Computed values

compound, symmetry, system, theory, remark, E_form [eV per atom]
chalcopyrite InAgS2, -, -, OFR2, doubtful: it includes the strain energy of another functional's geometry, -0.5
LuHBrI, P-3m1, "25% unlike-species pairs, P-3m1 ordering", r2SCAN+D3(BJ), -, -1.6
Rh6AgAuZn4, I4/mmm, -, DFT-PBEsol, -, -0.1
Cd6S2Se3Te, Pm, -, PET-MAD-S 1.6 (machine-learned potential), -, -0.7